Computed values

| formula | space group | case | theory | remark | result |
|---|---|---|---|---|---|
| monoclinic Zr4Fe2Pt2SbAs3 | C2, no. 5 | - | r2SCAN meta-GGA | - | a-axis length 13.43 angstrom; unit-cell edge length b 6.094 angstrom; lattice parameter c 6.112 angstrom; ρ 9.024 g cm⁻³; mean nearest-neighbour (NN) spacing 2.558 angstrom; β (conventional cell) 116.8 degrees |
| monoclinic tungsten aluminum oxide WAlO4 | C2/m, no. 12 | +2.4% biaxial strain in the (001) plane, other dimensions held | v2-sregTM | doubtful | hole effective mass (harmonic mean over directions) 8.128 m_0 |
| tetragonal barium calcium molybdenum oxide BaCaMo2O8 | I-4, no. 82 | - | DFT (PBEsol) | - | E_f -2.60 eV per atom |
| rhombohedral TlIF6 | R-3m, no. 166 | - | PET-MAD-S 1.6 (machine-learned potential) | - | single-crystal elastic constant C44 4.27 GPa; Voigt-Reuss-Hill Poisson ratio ν_VRH 0.331; polycrystalline P-wave velocity 2.292 km s⁻¹; transverse elastic wave velocity in the polycrystal 1.153 km s⁻¹; Debye temperature from elastic constants 146.4 K |